First-principles data

With PET-MAD-S 1.6+D3(BJ) (machine-learned potential), we obtain for monoclinic Ba4Zn2AsP3 (Cm) an enthalpy of formation of -1.16 eV/atom.

With PET-OMat-S (machine-learned potential), we obtain for Ti3Zr (P-6m2) an enthalpy of formation of 0.05 eV/atom.

With PET-OMat-S (machine-learned potential), we obtain for trigonal Mg2Rh (P-3m1) an enthalpy of formation of -0.35 eV/atom.

With HSE, we obtain for monoclinic Ba3SrCa2S6 (Cm) an enthalpy of formation of -2.28 eV/atom.

Calculations on SrHg2In2 (I4/mmm) with MS-PBEl yield an enthalpy of formation of -0.46 eV/atom.

Calculations on MoGaN2 (P3m1) with HSE (remark: doubtful: it includes the strain energy of another functional's geometry) yield an enthalpy of formation of -0.07 eV/atom.

Calculations on trigonal Pb2HgZn3Te6 (P3m1) with MS0 (remark: doubtful: it includes the strain energy of another functional's geometry) yield an enthalpy of formation of -0.29 eV/atom.

Calculations on KCuSe (Cmcm) with r2SCAN+SOC yield an enthalpy of formation of -0.76 eV/atom.